DFT results

Zn$_2$InAl$_3$O$_8$ [R$\bar{3}$m] | DFT (PBEsol) | atomic volume: 10 A^3/atom